First-principles data

copper germanide (Cu₃Ge) (space group P6₃/mmc)
functional: v2-sregTM
density of states within about 0.4 eV of the Fermi level: 0.274 states/eV per atom

ScNbSi (space group I4/mmm)
functional: GGA-PBEsol
lowest optical phonon at the zone centre (negative if imaginary): 143.0 cm⁻¹

TiNiSi-type MnNiGe, neutral vacant nickel site, 24-site supercell
functional: r²SCAN
mean outward shift of the defect site's first shell of neighbours: -0.028 Å
largest shift of a host atom: 0.143 Å

intermetallic Ca₆AuZn₅ (space group C2/m), indium incorporated on the zinc sublattice (next to 8 Ca), 1/15 substitution
functional: r²SCAN
substitution energy: -0.70 eV

vanadium aluminum oxide (VAlO₃) (space group P2₁/m), (100) surface plane, 4.9 Å thick film
functional: PBEsol+DMFT
remark: not the ground state
calculated band gap: 1.28 eV

hafnium platinum silicide (HfPtSi) (space group P2₁/m)
functional: r2SCAN+SOC
remark: doubtful: it includes the strain energy of another functional's geometry
formation energy: -1.14 eV per atom

ordered GaP₀.₅As₀.₅(0001) surface (space group R3̄m), 13.0 Å thick film
functional: r²SCAN
mean distance to the nearest neighbour: 2.406 Å
distance between the film's outermost nuclei: 10.69 Å
shortest distance between two atoms: 2.383 Å

USbS(100) surface (space group P4/nmm), 8.0 Å thick film
functional: GGA-PBEsol
work function: 3.98 eV